Calculated properties

Formula; Symmetry; Theory; Result
SrYGaGeO6; #7; r2SCAN+rVV10; "ρ_calc 6.28 g/cc; energy above the convex hull of competing phases 64 meV atom⁻¹; energy of cohesion 5.84 eV per atom"
Zn3In3Al4SnSbN12; #1; DFT (r2SCAN); "ρ_calc 5.77 g/cc; energy above the convex hull of competing phases 47 meV atom⁻¹; energy of cohesion 4.27 eV per atom"
Cu2WS4; P-42m; DFT (r2SCAN); "ρ_calc 4.57 g/cc; energy of cohesion 4.48 eV per atom"
Ta3Nb2O11ClF; #1; r2SCAN+D4; "ρ_calc 5.76 g/cc; energy above the convex hull of competing phases 76 meV atom⁻¹; total density of states (TDOS) at EF 0.20 per eV per atom"